Computed values

gaseous MeCp (name: methylcyclopentadienyl radical) was studied in CCSD(T)//ωB97X-D3(BJ) (remark: a ground state's spin is unsure), where its adiabatic ionization energy equals 8.08 eV.
Within r2SCAN-D4//ωB97X-D3(BJ), gaseous Co(CO)(NO)(CNMe) (name: carbonyl(methyl isocyanide)(nitrosyl)cobalt) (remark: not checked against measurements) is found to have an adiabatic ionization energy of 7.02 eV and a vertical electron affinity of 0.85 eV.
Within r2SCAN-D4//ωB97X-D3(BJ), gaseous TiClBr (name: bromochlorotitanium) (remark: not checked against measurements) is found to have an adiabatic ionization energy of 7.86 eV and a vertical electron affinity of 1.19 eV.
Within CCSD(T)//ωB97X-D3(BJ), gaseous PCl2(NEtMe) (name: dichloro(ethylmethylamino)phosphine) (remark: not checked against measurements; the ion is at best metastable) is found to have an adiabatic ionization energy of 8.55 eV.
gaseous CrO2HEt (name: ethylhydridodioxochromium) was studied in ωB97M-V//ωB97X-D3(BJ) (remark: not checked against measurements; unsure, as CCSD(T) disagrees; the double hybrid and the other functionals disagree), where its adiabatic ionization energy (the cation is rearranged) equals 6.71 eV, its vertical electron affinity equals 0.97 eV, its adiabatic electron affinity (the anion is rearranged) equals 2.85 eV and its anion vertical detachment energy (the anion is rearranged) equals 3.39 eV.
gaseous NiCl2(NHMe2) (name: dichloro(dimethylamine)nickel) was studied in r2SCAN-D4//ωB97X-D3(BJ) (remark: not checked against measurements; a ground state's spin is unsure), where its adiabatic ionization energy (the cation is in loosely held pieces) equals 9.15 eV.
Within r2SCAN-D4//ωB97X-D3(BJ), gaseous 1,2,4,5-C6H2F4 (name: 1,2,4,5-tetrafluorobenzene) is found to have an adiabatic ionization energy of 8.92 eV.
gaseous MnOCl (name: chlorooxomanganese) was studied in PBE0-D3(BJ)//ωB97X-D3(BJ) (remark: not checked against measurements; a ground state's spin is unsure), where its adiabatic ionization energy (the cation is rearranged) equals 9.96 eV.